Computed values

With DFT (PBEsol), we obtain for the band of the rock of CH3 bonded to Si (the highest in wavenumber of 3 such; 2 modes per cell) at the reacting site after the step O-H* + SiMe3(OMe) → O-SiMe2(OMe)* + CH4 on a-SiO2 with 4.1 surface OH sites per nm² (1.5 nm² per periodic cell) (remark: not checked against measurements; one small patch, and a learned potential made the glass; the product may have lower forms) an infrared intensity I_⊥ (per cell, field perpendicular to the surface plane) of 45 km/mol.